| Compound | Case | Functional | Remark | Change in work function on coating (the step in the vacuum level, with no band bending) [eV] |
|---|---|---|---|---|
| bare wurtzite ZnO(10-10) | ordered monolayer of the sulfonic acid C10H5F17O3S (R-SO3H → RSO3* + H*, R = 1H,1H,2H,2H-perfluorodecyl, H* on a surface anion), 2.39 molecules per nm², 2 per cell | optB88-vdW on rev-vdW-DF2 geometries | this kind of calculation missed its lab check; such changes were mostly too negative | 0.60 |